DFT results

O-vacancy defect in a-In-W-Zn-O of metal composition In:W:Zn = 3:1:2 (atomic) by HISS (remark: a learned potential made the glass; not checked against measurements; single trapped electrons weren't searched, and may be lower in hybrids; at some sites another trap is over 1 eV lower) -> inter-site standard deviation of the ε(+2/0) transition level, same-site charge states 0.39 eV
an O vacancy holding one H in amorphous In-Si-Zn oxide (In:Si:Zn = 3:1:2) by r2SCAN meta-GGA (remark: a learned potential made the glass; not checked against measurements; the RPA puts such levels lower in energy; some of its traps are shallow in r2SCAN, and may ionise in a larger cell; at some sites another trap is over 1 eV lower) -> site-to-site variation (standard deviation) of the +1/-1 defect level 0.23 eV, standard deviation among sites of the charge-state transition level (+1/-1), after any energetically downhill hop in either charge state 0.22 eV
interstitial H in amorphous In-Y oxide (In:Y = 5:1) by DD-PBE0 (remark: a learned potential made the glass; not checked against measurements) -> standard deviation over sites of the (+1/-1) transition level (only hydride configurations counted for charge -1) 0.26 eV
substitutional Cl at the O site in amorphous InGaZnO4 by HSE06 hybrid DFT (remark: a learned potential made the glass; not checked against measurements; some of its traps are shallow in r2SCAN, and may ionise in a larger cell) -> site-to-site variation (standard deviation) of the +1/-1 defect level 0.47 eV